First-principles data

Compound  Symmetry  Theory  Result  experiment
PbMgTa2O6  R3, no. 146  PBEsol  crystallographic density Dx 9.32 g/cc; density of states at the Fermi energy 0.23 per eV per atom  -
Mg2BeC  P6_3/mmc, no. 194  r2SCAN  crystallographic density Dx 2.26 g/cc; signed distance to the hull of all other phases (positive above) 185 meV per atom; cohesion energy 3.63 eV atom⁻¹; density of states at the Fermi energy 0.10 per eV per atom  -
Li2ZrF6  C2/c  r2SCAN  crystallographic density Dx 3.78 g/cc; signed distance to the hull of all other phases (positive above) -12 meV per atom; cohesion energy 5.26 eV atom⁻¹  -
orthorhombic Ag2SO4  Fddd, no. 70  r2SCAN  crystallographic density Dx 5.40 g/cc; cohesion energy 3.85 eV atom⁻¹  density 5450 kg/m³ (302 K)
Cu2PtBr6  R-3, no. 148  r2SCAN+rVV10  crystallographic density Dx 5.91 g/cc; signed distance to the hull of all other phases (positive above) 13 meV per atom; cohesion energy 2.95 eV atom⁻¹  -
CaCu4As2  R-3m, no. 166  r2SCAN  crystallographic density Dx 6.68 g/cc; signed distance to the hull of all other phases (positive above) 15 meV per atom; cohesion energy 3.75 eV atom⁻¹; density of states at the Fermi energy 0.19 per eV per atom  -
KCu2TaS4  P2  r2SCAN+rVV10  crystallographic density Dx 4.03 g/cc; signed distance to the hull of all other phases (positive above) 15 meV per atom; cohesion energy 4.70 eV atom⁻¹  -
Ge2(SH)2S3  Fdd2, no. 43  r2SCAN+rVV10  crystallographic density Dx 2.49 g/cc; signed distance to the hull of all other phases (positive above) 16 meV per atom; cohesion energy 3.44 eV atom⁻¹  Ge2(SH)2S3 (triclinic, P-1): density 2.652 g/cm³ (single crystal, 173 K, calculated from X-ray cell, X-ray diffraction)